DFT results

formula	space group	case	functional	remark	result
FeCuO3	R-3	(0001) surface, 4.5 Å film	DFT-r2SCAN	not the ground state	largest local magnetic moment (spin contribution) 2.032 Bohr magnetons
PdZnF4	I-4	neutral F interstitial, 24-atom cell	DFT-PBEsol	-	largest displacement magnitude among host-lattice atoms 0.100 Å